Simulation summary

Calculations on lithium trisilicate [Pbcm, no. 57] with r2SCAN yield an elastic constant C44 of 34.2 GPa, an elastic constant C55 of 47.3 GPa and an elastic constant C66 of 66.3 GPa.
Calculations on Sr2P4O12·6H2O [P-1, no. 2] with r2SCAN yield an elastic constant C24 of 3.7 GPa, an elastic constant C25 of -0.1 GPa, an elastic constant C26 of 7.5 GPa, an elastic constant C34 of 2.5 GPa, an elastic constant C35 of -0.8 GPa and an elastic constant C36 of -2.0 GPa.
Calculations on Sc3RuB7 [Cmcm, no. 63] with r2SCAN yield an elastic constant C11 of 437 GPa, an elastic constant C12 of 91.1 GPa, an elastic constant C13 of 89.4 GPa, an elastic constant C22 of 385 GPa, an elastic constant C23 of 91.9 GPa and an elastic constant C33 of 471 GPa.
With r²SCAN+rVV10, we obtain for CdZnTeSe [Cc] an elastic constant C46 of -0.1 GPa.
With r2SCAN, we obtain for SrPdCuGe2 [I-4m2, no. 119] an elastic constant C11 of 147 GPa, an elastic constant C12 of 41.9 GPa, an elastic constant C13 of 64.4 GPa, an elastic constant C33 of 119 GPa, an elastic constant C44 of 38.8 GPa and an elastic constant C66 of 27.9 GPa.
Calculations on PtSi2 [Fm-3m] with r2SCAN yield an elastic constant C11 of 189 GPa, an elastic constant C12 of 158 GPa and an elastic constant C44 of 28.4 GPa.
Calculations on Ti2CoIn [C2/m, no. 12] with r2SCAN yield an elastic constant C46 of -15.8 GPa.
With r²SCAN+U, we obtain for Sr2ZrMoO6 [P21/c] an elastic constant C46 of 0.6 GPa.
Calculations on CrRu2Zn2 [I4/mmm] with r2SCAN yield an elastic constant C11 of 240 GPa, an elastic constant C12 of 107 GPa, an elastic constant C13 of 148 GPa, an elastic constant C33 of 191 GPa, an elastic constant C44 of 123 GPa and an elastic constant C66 of 89.8 GPa.
With r2SCAN, we obtain for Sr3Ga3Al [C2/m, no. 12] an elastic constant C44 of 34.7 GPa, an elastic constant C55 of 22.6 GPa, an elastic constant C66 of 27.1 GPa, an elastic constant C15 of -4.6 GPa, an elastic constant C25 of 3.4 GPa and an elastic constant C35 of -2.2 GPa.
With r²SCAN+U, we obtain for sodium nickel trifluoride [Cmcm, no. 63] an elastic constant C44 of 25.2 GPa, an elastic constant C55 of 25.2 GPa and an elastic constant C66 of 41.7 GPa.
Calculations on Sr2Pd6Ge [C2/m, no. 12] with r2SCAN yield an elastic constant C46 of -5.4 GPa.
Calculations on Ba2In4GaAl3 [P-4m2, no. 115] with r2SCAN yield an elastic constant C11 of 71.6 GPa, an elastic constant C12 of 31.6 GPa, an elastic constant C13 of 31.4 GPa, an elastic constant C33 of 87.8 GPa and an elastic constant C66 of 29.5 GPa.
With r2SCAN, we obtain for Ba2ZnSc(BO3)3 [P-1, no. 2] an elastic constant C44 of 39.0 GPa, an elastic constant C55 of 34.9 GPa, an elastic constant C66 of 42.8 GPa, an elastic constant C14 of 7.9 GPa, an elastic constant C15 of 1.5 GPa and an elastic constant C16 of 13.9 GPa.
With r2SCAN, we obtain for Ca2MgZn [Cmcm, no. 63] an elastic constant C11 of 63.6 GPa, an elastic constant C12 of 19.1 GPa, an elastic constant C13 of 11.3 GPa, an elastic constant C22 of 62.4 GPa, an elastic constant C23 of 20.0 GPa and an elastic constant C33 of 53.6 GPa.
With r²SCAN+U, we obtain for MgV2O4 [Cm] an elastic constant C44 of 62.8 GPa, an elastic constant C55 of 67.2 GPa, an elastic constant C66 of 68.1 GPa, an elastic constant C15 of -22.2 GPa, an elastic constant C25 of 25.8 GPa and an elastic constant C35 of -1.7 GPa.
With r2SCAN, we obtain for Nb5GeB2 [I4/mcm] an elastic constant C11 of 439 GPa, an elastic constant C12 of 111 GPa, an elastic constant C13 of 130 GPa, an elastic constant C33 of 377 GPa, an elastic constant C44 of 160 GPa and an elastic constant C66 of 137 GPa.
With r2SCAN, we obtain for Ca2AgSn5 [I-42m, no. 121] an elastic constant C11 of 54.0 GPa, an elastic constant C12 of 21.0 GPa, an elastic constant C13 of 33.6 GPa, an elastic constant C33 of 87.3 GPa, an elastic constant C44 of 19.2 GPa and an elastic constant C66 of 2.4 GPa.
Calculations on Ba2AgZn3 [Cm] with r2SCAN yield an elastic constant C46 of 4.5 GPa.
With r²SCAN+rVV10, we obtain for TaWSeS3 [Pm] an elastic constant C44 of 13.2 GPa, an elastic constant C55 of 13.4 GPa, an elastic constant C66 of 78.9 GPa, an elastic constant C15 of -3.9 GPa, an elastic constant C25 of 3.1 GPa and an elastic constant C35 of -0.2 GPa.
With r2SCAN, we obtain for RuAsTe [P21/c] an elastic constant C44 of 83.8 GPa, an elastic constant C55 of 72.9 GPa, an elastic constant C66 of 94.8 GPa, an elastic constant C15 of 9.5 GPa, an elastic constant C25 of -13.2 GPa and an elastic constant C35 of -27.7 GPa.
Calculations on Ba2AgZn7 [P-4m2, no. 115] with r2SCAN yield an elastic constant C11 of 72.3 GPa, an elastic constant C12 of 24.4 GPa, an elastic constant C13 of 44.0 GPa, an elastic constant C33 of 40.4 GPa, an elastic constant C44 of 19.0 GPa and an elastic constant C66 of 2.1 GPa.
With r2SCAN, we obtain for HfZrSbAs [P63mc, no. 186] an elastic constant C11 of 169 GPa, an elastic constant C12 of 79.7 GPa, an elastic constant C13 of 92.2 GPa, an elastic constant C33 of 190 GPa and an elastic constant C44 of 110 GPa.
Calculations on Sc5MgCu6 [Immm] with r2SCAN yield an elastic constant C44 of 49.3 GPa, an elastic constant C55 of 32.0 GPa and an elastic constant C66 of 49.2 GPa.
Calculations on Ba4PtF [Cmcm, no. 63] with r2SCAN yield an elastic constant C11 of 36.3 GPa, an elastic constant C12 of 13.7 GPa, an elastic constant C13 of 8.6 GPa, an elastic constant C22 of 22.0 GPa, an elastic constant C23 of 12.9 GPa and an elastic constant C33 of 32.3 GPa.
With r2SCAN, we obtain for Pr3ReO8 [P21/c, no. 14] an elastic constant C44 of 67.9 GPa, an elastic constant C55 of 44.9 GPa, an elastic constant C66 of 62.4 GPa, an elastic constant C15 of 21.9 GPa, an elastic constant C25 of 3.7 GPa and an elastic constant C35 of -0.6 GPa.
With r²SCAN+rVV10, we obtain for Nb2S [P4/nmm, no. 129] an elastic constant C11 of 286 GPa, an elastic constant C12 of 124 GPa, an elastic constant C13 of 42.5 GPa, an elastic constant C33 of 92.9 GPa, an elastic constant C44 of 37.7 GPa and an elastic constant C66 of 115 GPa.
Calculations on Ba5AlIr2O11 [Pnma] with r2SCAN yield an elastic constant C11 of 128 GPa, an elastic constant C12 of 60.6 GPa, an elastic constant C13 of 56.6 GPa, an elastic constant C22 of 164 GPa, an elastic constant C23 of 61.3 GPa and an elastic constant C33 of 166 GPa.
Calculations on Ti4AsTe5 [C2/m, no. 12] with r2SCAN yield an elastic constant C11 of 108 GPa, an elastic constant C12 of 21.1 GPa, an elastic constant C13 of 18.3 GPa, an elastic constant C22 of 116 GPa, an elastic constant C23 of 39.3 GPa and an elastic constant C33 of 102 GPa.
Calculations on melilite-type Y2Be2GeO7 with r2SCAN yield an elastic constant C11 of 292 GPa, an elastic constant C12 of 126 GPa, an elastic constant C13 of 91.1 GPa, an elastic constant C33 of 289 GPa, an elastic constant C44 of 76.5 GPa and an elastic constant C66 of 105 GPa.
Calculations on MgCu6Al6 [Immm, no. 71] with r2SCAN yield an elastic constant C44 of 47.7 GPa, an elastic constant C55 of 58.6 GPa and an elastic constant C66 of 52.3 GPa.
With r²SCAN+U+rVV10, we obtain for MnC2O4·2H2O [C2/c, no. 15] an elastic constant C46 of -1.7 GPa.